Simulation summary

At the OFR2 level, the Sc3Pd2Al3Si(10-10) surface (P-62m) (18.4 Å slab) shows a workfunction of 3.50 eV.

At the HSEsol level, the YNi2CuGa4(11-20) surface (R-3m) (6.1 Å slab) shows a workfunction of 4.43 eV.